Computed values

We ran r2SCAN on an O atom (bonded to 1 Ga and 2 Zn; to 1 In, 1 Ga and 2 Zn without the defect; 3.26 Å from the defect) at an O vacancy holding two H (charge 0; as two H on metals; the missing O was bonded to 1 In, 1 Ga and 1 Zn; nearest metals Zn at 2.1 Å, In at 2.1 Å, Zn at 2.7 Å, Ga at 3.0 Å and Ga at 3.1 Å) in amorphous InGaZnO4 quenched at 3 K/ps (remark: such values missed their lab check; a learned potential made the glass) and found that its ¹⁷O C_Q is 4.52 MHz and its electric field gradient asymmetry parameter is 0.08.